compound, space group, system, functional, remark, result
trigonal YOF, -, point defect Mo_i, r²SCAN, this charge state isn't settled, "shortest Mo–O separation, defect charge 0 2.27 Å"
tetragonal BaTiO3, -, point defect Mo_i, r²SCAN, the perfect host is probably unstable at 0 K, "shortest Mo–O separation, defect charge +6 1.76 Å; shortest Mo–O separation, defect charge +5 1.82 Å; shortest Mo–O separation, defect charge +4 1.89 Å; shortest Mo–O separation, defect charge +3 1.97 Å; shortest Mo–O separation, defect charge +2 2.04 Å; shortest Mo–O separation, defect charge +1 2.07 Å"
Pb2ZrTiO6, R3m, interstitial Mo, DD-RSH-CAM, this charge state isn't settled, "shortest Mo–O separation, defect charge -1 2.14 Å; shortest Mo–O separation, defect charge -2 2.16 Å"
α-Ga2O3, "R-3c, #167", point defect Mo_Ga, HSE, this charge state isn't settled, "shortest Mo–O separation, defect charge +3 1.79 Å; displacement of Mo from the lattice site in charge state +3 0.04 Å; shortest Mo–O separation, defect charge +2 1.79 Å; displacement of Mo from the lattice site in charge state +2 0.07 Å; shortest Mo–O separation, defect charge +1 1.95 Å; displacement of Mo from the lattice site in charge state +1 0.06 Å"
monoclinic HfO2, "P21/c, #14", point defect Mo_i, HSE, -, "shortest Mo–O separation, defect charge +6 1.82 Å; shortest Mo–O separation, defect charge +5 1.87 Å; shortest Mo–O separation, defect charge +4 1.96 Å; shortest Mo–O separation, defect charge +3 2.03 Å; shortest Mo–O separation, defect charge +2 2.05 Å; shortest Mo–O separation, defect charge +1 2.09 Å"
rutile TiO2, "P42/mnm, #136", point defect Mo_Ti, HSE, -, "shortest Mo–O separation, defect charge -1 2.05 Å; displacement of Mo from the lattice site in charge state -1 0.00 Å"
ferroelectric LiTaO3, "R3c, #161", point defect Mo_i, DD-RSH-CAM, -, "shortest Mo–O separation, defect charge 0 2.15 Å"
monoclinic ZrO2, P21/c, interstitial Mo, r²SCAN, -, "shortest Mo–O separation, defect charge +6 1.83 Å; shortest Mo–O separation, defect charge +5 1.89 Å; shortest Mo–O separation, defect charge +3 2.04 Å; shortest Mo–O separation, defect charge +1 2.10 Å; shortest Mo–O separation, defect charge 0 2.11 Å"
cubic Sc2O3, -, "point defect Mo_Sc, substitutional site 8a, coordination number 6 with O ligands, mean bond length at the site 2.12 Å", DD-RSH-CAM, -, "shortest Mo–O separation, defect charge 0 2.13 Å; displacement of Mo from the lattice site in charge state 0 0.00 Å; shortest Mo–O separation, defect charge -1 2.16 Å; displacement of Mo from the lattice site in charge state -1 0.14 Å"
cubic SrTiO3, Pm-3m, Mo on Sr's site, HSE, this charge state isn't settled, "shortest Mo–O separation, defect charge +4 1.68 Å; displacement of Mo from the lattice site in charge state +4 0.77 Å; shortest Mo–O separation, defect charge +3 1.69 Å; displacement of Mo from the lattice site in charge state +3 0.70 Å; shortest Mo–O separation, defect charge +2 1.95 Å; displacement of Mo from the lattice site in charge state +2 0.92 Å"
MgAl2O4 spinel, -, point defect Mo_i, DD-RSH-CAM, this charge state isn't settled, "shortest Mo–O separation, defect charge -1 1.97 Å; shortest Mo–O separation, defect charge -2 2.04 Å; shortest Mo–O separation, defect charge -3 2.14 Å"
HfSiO4, "I41/amd, #141", point defect Mo_i, HSE, -, "shortest Mo–O separation, defect charge -2 2.15 Å; shortest Mo–O separation, defect charge -4 2.16 Å"